Q: What does LDA give for a (100) thin film of Hf4Se (about 8 Å thick, with Ti for the outermost Hf) (remark: doubtful)?
A: The vacuum work function is 3.29 eV.

Task: estimate the SCAN+rVV10 result for monoclinic Cd6SSeTe4 (Cm, No. 8).
Answer: calculated largest energy gap near the Fermi level 0.712 eV and calculated HOMO-LUMO energy gap ΔE_HL 0.712 eV

Q: What does GGA-PBEsol give for a neutral Au-on-Ag antisite in SrAu2AgZn2 (P-3m1) (36-atom cell) (remark: doubtful)?
A: The density of electronic states g(E) within roughly 0.4 eV on either side of the Fermi level is 0.392 states/eV per atom.

Task: estimate the WC result for a (0001) thin film of AgIn2Ni2 (about 10 Å thick (on the ordered crystal's own axes)).
Answer: density of electronic states g(E) within roughly 0.2 eV on either side of the Fermi level 0.598 states/eV per atom

Q: What does LDA give for a neutral Ag vacancy in CaAgZnSi2 (I-4m2) (25-atom cell, from the pure elements) (remark: doubtful: it includes the strain energy of another functional's geometry)?
A: The formation energy is 1.18 eV.

Task: estimate the HSEsol result for the (110) surface of SrLa4Se5 (I4/mmm) (12.1 Å film).
Answer: density of electronic states g(E) within roughly 0.2 eV on either side of the Fermi level 0.427 states/eV per atom

Task: estimate the r²SCAN+rVV10 result for neutral antisite Mn on the Cr sublattice (Mn_Cr) in a sheet of CrMnSe4 (36-atom cell).
Answer: vacuum work function 5.84 eV

Q: What does LDA give for tetragonal HfO6ScTa (P42nm, No. 102) (remark: doubtful: it includes the strain energy of another functional's geometry)?
A: The E_f is -3.73 eV atom⁻¹.

Task: estimate the mBEEF result for a 2D slab of monoclinic S3Se3TaW2 (Cm, No. 8) (1 layer) (remark: doubtful).
Answer: vacuum work function 5.50 eV

Q: What does r²SCAN give for a neutral vacancy on the Br sublattice (V_Br) (site 2 of 2) in rhombohedral BiBr6Li2Na (R3, No. 146) (40-atom cell, from the pure elements)?
A: The formation energy is 2.65 eV.

Q: What does HSE06 give for neutral antisite Co on the Ga sublattice (Co_Ga) in rhombohedral Co3Ga3Ge (R-3m, No. 166) (28-atom cell)?
A: The density of electronic states g(E) within roughly 0.4 eV on either side of the Fermi level is 0.272 states/eV per atom, the spin polarization near the Fermi level is 0.81 %, the cell spin magnetic moment is 14.2 Bohr magnetons and the maximum site-projected spin moment is 2.192 Bohr magnetons.

Q: What does PET-OMat-S+D3(BJ) (machine-learned potential) give for orthorhombic AlGaRu (Fdd2, No. 43)?
A: The bulk elastic modulus is 175 GPa.